Simulation summary

According to r2SCAN, Cd1 Mg2 S2 Se1 (space group Cmc21) has a r2SCAN gap without the coupling of 2.99 eV. According to r2SCAN, Ac1 In2 La1 Se4 (space group P2/m) has a r2SCAN gap without the coupling of 1.31 eV. According to r2SCAN, LiZnRhF6 (space group P42nm) has a r2SCAN gap without the coupling of 2.41 eV. According to r2SCAN, C12H13ClO (space group Cc) has a r2SCAN gap without the coupling of 3.08 eV.